Q: What does r²SCAN give for Y2Pd3Ge5 (Ibam, #72)?
A: The spectral reflectance R(λ) at 450 nm is 51 %, the spectral reflectance R(λ) at 550 nm is 53 %, the spectral reflectance R(λ) at 633 nm is 55 % and the spectral reflectance R(λ) at 650 nm is 56 %.

Task: estimate the r²SCAN result for Tl2Al2O(PO4)2 (P-1, #2).
Answer: Tl 6s orbital occupancy per atom 1.9, occupied Tl 6s band centre relative to the VBM -2.37 eV, Tl 6p orbital occupancy per atom 0.5, occupied Tl 6p band centre relative to the VBM -2.55 eV, Al 3p orbital occupancy per atom 0.7 and occupied Al 3p band centre relative to the VBM -4.39 eV

Task: estimate the r²SCAN+rVV10 result for NaMg2(SO3)2(OH)·H2O (P-1, #2).
Answer: Vzz at the Na nucleus -1.18 ×10²¹ V/m², Na-site field-gradient asymmetry parameter 0.23, unsigned quadrupole coupling constant (QCC) of Na 2.96 MHz and highest nuclear quadrupole resonance frequency of sodium 1.49 MHz

Task: estimate the r²SCAN result for SrAl2Si2 (P-3m1, #164).
Answer: absorptive part of the interband relative permittivity at 3 eV 25 and absorptive part of the interband relative permittivity at 5 eV 11

Task: estimate the r²SCAN result for NiRh3Ir (P-1, #2).
Answer: local magnetic moment on Ni 0.78 μ_B and local magnetic moment on Ir 0.08 μ_B

Q: What does r²SCAN+rVV10 give for FrAgPaS3 (Cmcm)?
A: The formation energy from the elements is -1.46 eV atom⁻¹.

Task: estimate the r²SCAN result for Ni3Sn4 (C2/m, #12).
Answer: Fermi-level density of states 0.39 per eV per atom

Q: What does r²SCAN give for Na4CeO4 (C2/m, #12)?
A: The average Bader volume of Na is 9.4 Å^3, the average Bader volume of Ce is 16.1 Å^3 and the average Bader volume of O is 19.7 Å^3.

Q: What does r²SCAN+U give for La2MgCrO6 (C2/m, #12)?
A: The m*h,b is 2.2 m_e, the hole band mass in a direction inclined at 5° to [001] is 4.2 m_e and the hole effective mass at 5° from the a* axis is 8.8 m_e.

Q: What does r²SCAN give for CeFeSb2 (C2/m, #12)?
A: The local magnetic moment on Ce is -0.95 μ_B and the local magnetic moment on Fe is 3.07 μ_B.

Task: estimate the r²SCAN result for Hf2PdZn6 (P-3m1, #164).
Answer: worst-axis resistivity scaling figure of merit ρ0 × λ 20.3 ×10⁻¹⁶ Ω m²

Q: What does r²SCAN shifted to the HSE06 gap+SOC give for Bi2TiO5 (Pnma, #62)?
A: The na(589 nm) is 2.45, the nb(589 nm) is 2.46 and the refractive index along the c axis at 589 nm is 2.36.